rVV10 run on C5H5NTe3 in P-1, no. 2 finished: a-axis length = 4.518 angstrom, unit-cell edge length b = 7.248 angstrom, lattice constant c = 13.59 angstrom, density ρ = 3.625 g cm⁻³, ⟨d_NN⟩ = 1.408 angstrom
DFT (PBEsol) run on Mn-Ru-Pd compound Mn8Ru3Pd in P4/mmm, no. 123 (remark: doubtful) finished: density ρ = 9.459 g cm⁻³, ⟨d_NN⟩ = 2.465 angstrom, a-axis length = 2.925 angstrom, lattice constant c = 17.43 angstrom, average distance from the Mn site to its 14 nearest neighbors = 2.690 angstrom